First-principles data

[r2SCAN+rVV10] rhombohedral Ag4Mn3Te8 (R-3m), substitutional Al on the Mn site (Al(Mn)), 1 in 6: density of states N(E) averaged over approximately EF ± 0.4 eV = 0.444 states/eV per atom, spin polarization near EF = 45.38 %, net spin magnetic moment per cell = 18.25 Bohr magnetons, maximum site-projected spin moment = 4.167 Bohr magnetons
[hybrid DFT (HSE06)] β-MoSi2 (P6222), Ti substituting for Si, 1 in 18 (remark: doubtful: the cell isn't fully relaxed): substitution energy = 0.49 eV